Simulation summary

compound & space group & system & functional & average outward relaxation of the first-neighbor shell around the defect [Å] & maximum displacement of a host atom from its unrelaxed position [Å] \\
\hline
Ta2NbSe2Te4 & Cm & neutral Se-on-Ta antisite (6-fold site), 27-atom cell & PBE+D3(BJ) & 0.012 & 0.476 \\
Sn$_3$Ge$_3$N$_8$ & #6 & neutral Sn vacancy defect (site 1 of 3), 28-atom cell & DFT-PBEsol & 0.053 & 0.361 \\
Mg$_2$GaVP$_4$ & #82 & neutral Ga on the vanadium site, 32-atom cell & DFT-PBEsol & 0.092 & 0.168 \\
LiCdPtSn & #216 & neutral Sn on the Pt site, 32-atom cell & DFT-r2SCAN & 0.149 & 0.279 \\